At the r²SCAN level, RbSrAlF6 [Imma, #74] shows an electron effective mass m* of 0.55 m_0.

At the r²SCAN level, RhNbO4 [P2/c, #13] shows an electron effective mass m* of 0.98 m_0.

At the r²SCAN level, Be2TeSe [P-4m2] shows an electron effective mass m* of 0.35 m_0.

At the r²SCAN level, Rb2TlIrO4 [I-4m2] shows an electron effective mass m* of 1.80 m_0.

At the r²SCAN level, NaBaY(BO3)2 [R-3, #148] shows an electron effective mass m* of 0.53 m_0.

According to r2SCAN+rVV10, NiGa2Se4 [P-3m1] has an electron effective mass m* of 0.17 m_0.

According to r²SCAN, AmGe(PO4)2 [C2/m, #12] has an electron effective mass m* of 0.49 m_0.

At the r²SCAN level, Ca4CuP3 [P6_3/mmc, #194] shows an electron effective mass m* of 1.90 m_0.

At the r2SCAN+rVV10 level, KAsBr4 [C2/c, #15] shows an electron effective mass m* of 1.50 m_0.

According to r2SCAN+U, Li2MnV(PO4)2F2 [P-1, #2] has an electron effective mass m* of 32.00 m_0.

At the r2SCAN+rVV10 level, K3LiMg2Cl8 [P-3m1] shows an electron effective mass m* of 0.46 m_0.

At the r²SCAN level, Ba3CaTc2O9 [P-3m1] shows an electron effective mass m* of 1.80 m_0.

According to r²SCAN, Tb3ReO7 [Amm2] has an electron effective mass m* of 22.00 m_0.

According to r2SCAN+U, ScInW2O8 [P-3m1, #164] has an electron effective mass m* of 1.40 m_0.

According to r²SCAN, YbSbO3 [R-3] has an electron effective mass m* of 49.00 m_0.

At the r²SCAN level, hexagonal Pm2O3 shows an electron effective mass m* of 0.81 m_0.

At the r2SCAN+rVV10 level, Na3Nd2TmTe6 [C2/m] shows an electron effective mass m* of 0.45 m_0.

At the r²SCAN level, RbCuCl3 [C2/c, #15] shows an electron effective mass m* of 18.00 m_0.

According to r2SCAN+U, Na3Ag3MnCl8 [R-3m, #166] has an electron effective mass m* of 0.40 m_0.

According to r2SCAN+U, Ba3BiFe2O8 [P-3m1, #164] has an electron effective mass m* of 1.00 m_0.

At the r²SCAN level, Li2TlBi [Fm-3m, #225] shows an electron effective mass m* of 0.10 m_0.

According to r2SCAN+U, Cu2MnZr8(PO4)12 [P-1, #2] has an electron effective mass m* of 14.00 m_0.

According to r2SCAN+rVV10, CsRb2CaBr5 [Immm, #71] has an electron effective mass m* of 0.42 m_0.

According to r²SCAN, CsRbNaF3 [P2_1/m, #11] has an electron effective mass m* of 0.50 m_0.